Computed values

Si substituting for Ni at the coincidence interface of Si-terminated NiSi2(111) with O-terminated α-quartz SiO2(0001), most stable site, one antisite atom per 0.88 nm², matched at 7:4 surface cells, rotated by 19.1°, SiO2 strained by 2.4% and 2.4% by DFT (r2SCAN) (remark: an idealized interface, with no sites tried inside the SiO2; the partner has distorted) → minimum Si-Ni separation at the Si antisite 2.38 Å, nearest-neighbour Si-Si distance of the antisite atom 2.39 Å, minimum Si-O separation at the Si antisite 3.22 Å, Si antisite Bader charge 0.23 e, Voronoi volume at the Si antisite site 15.1 Å3